Computed values

At the r2SCAN+rVV10 level, a Si dangling bond bonded to two C atoms and one N atom near the interface between nitrided SiO2 and 4H-SiC(11-20) (0.6 Å into the 4H-SiC from interface 2, total charge 0, reaction: Si• + H2O → Si-OH + H) (remark: one path at one site in one model; the bonds that change differ from those named; an end point may not be fully relaxed; not checked against measurements) shows a barrier height for the reverse reaction of 0.79 eV.